Formula & Space group & System & Method & Remark & Result & experimental value \\
\hline
ZrGa2-type TiAl2 & - & (100)-plane biaxial strain: +1.5% & PET-OMat-S (machine-learned potential) & - & E_strain 4.147 meV atom⁻¹; average in-plane stress (σxx + σyy)/2 (tensile > 0) 2.718 GPa & - \\
SnGeO4 & I-4 & - & optB88-vdW & doubtful: it includes the strain energy of another functional's geometry & formation energy -1.36 eV atom⁻¹ & - \\
YSe & Pm-3m & - & r2SCAN & - & calculated electronic band gap 0.00 eV & YSe (Fm-3m): band gap = 0 eV (a metal, no gap) \\
CaPt2ZnGe & P4/nmm & - & HSE06 & - & formation energy -0.85 eV atom⁻¹ & - \\
MoRuCo & Amm2 & - & MGGAC & - & density of electronic states g(E) within roughly 0.2 eV on either side of the Fermi level 0.903 states/eV per atom & - \\
Li4NiPtSe4 & Cm & - & GW (G₀W₀@r2SCAN) & - & calculated electronic band gap 1.27 eV & - \\
Y2ZnHfO6 & C2/m & - & HSE06 & - & density 6.833 g/cc; mean nearest-neighbor separation 2.073 Å; lattice parameter a 9.888 Å; b lattice parameter 5.548 Å; lattice parameter c 5.428 Å; ∠(a, c) of the conventional cell 122.3 degrees & - \\
HfScCu2Si2 & P21/m & -1.2% biaxial strain in the (100) plane & SG4 & - & density of electronic states g(E) within roughly 0.4 eV on either side of the Fermi level 0.447 states/eV per atom & - \\
Au12Zn3Cu & Im-3m & (001)-plane biaxial strain: +1.2% & r2SCAN & - & cell volume per atom 16.6 A^3/atom & - \\
B4NP2As & P3m1 & - & PBEsol & - & cell volume per atom 10.7 A^3/atom & - \\
RbVS2 & R-3m & - & PBEsol & - & density of electronic states g(E) within roughly 0.2 eV on either side of the Fermi level 0.979 states/eV per atom; average Fermi velocity 0.952 10⁵ m/s; spin polarization around the Fermi energy 99.92 %; G_VRH 19.23 GPa; Young's modulus (Voigt–Reuss–Hill average) 52.10 GPa; C11 83.44 GPa & - \\
Hf2Br5Cl & Amm2 & - & HSE06+D3(BJ) & - & calculated direct band gap 0.969 eV & - \\
Np2Te5 & P42/nmc & [110] axis strained uniaxially by +0.5% & PBEsol & - & density of electronic states g(E) within roughly 0.4 eV on either side of the Fermi level 1.974 states/eV per atom; spin polarization around the Fermi energy 87.47 %; E_strain 0.090 meV atom⁻¹; uniaxial tensile stress (negative in compression) 0.264 GPa & - \\
InBi & P2/m & P2/m configuration, 42% heteroatomic pairs & r2SCAN & - & density of electronic states g(E) within roughly 0.4 eV on either side of the Fermi level 0.474 states/eV per atom & - \\
anti-CdI2-type Ti2O & P-3m1 & +4.5% shear strain between [0001] and [1-100] & PBEsol+DMFT & - & maximum long-time d-shell magnetic moment in the paramagnetic phase 0.059 Bohr magnetons; largest instantaneous d-shell magnetic moment 1.575 Bohr magnetons; quasiparticle mass enhancement 1.221 & - \\
Sr4In6O12S & I-43m & - & PBEsol & - & Poisson's ratio from the Hill-averaged bulk and shear moduli 0.410; polycrystalline longitudinal elastic wave velocity vl 4.488 km s⁻¹; polycrystalline shear wave velocity 1.754 km s⁻¹; Debye characteristic temperature from elastic data 210.8 K & - \\
InAl5SbAs5 & P3m1 & - & PBEsol & - & cell volume per atom 24.8 A^3/atom & - \\
In2GeS4 & I-4m2 & under 2 GPa pressure & PET-OMat-S (machine-learned potential) & - & cell volume per atom 21.5 A^3/atom & - \\
YS2 & C2/m & - & MACE-MPA-0 (machine-learned potential) & - & bulk modulus 69 GPa & - \\
MgCuAlTe3 & Cm & - & WC & doubtful & harmonic average of the effective mass of holes over crystal directions 0.624 m_e & - \\
BaTeCl & C2/m & - & r2SCAN & - & average Te-site bond length (first coordination sphere) 2.770 Å & - \\
C10H10Br2CdN6O2 & P-1 & - & r2SCAN+D3(BJ) & doubtful & harmonic average of the effective mass of holes over crystal directions 1.242 m_e & - \\
NiAgCu6 & Pmm2 & (010)-plane biaxial strain: +1% & r2SCAN & - & cell volume per atom 12.2 A^3/atom & - \\
SrTiIrAl & F-43m & - & N12 & doubtful & average high-frequency dielectric constant 33.43; directionally averaged long-wavelength refractive index 5.782 & - \\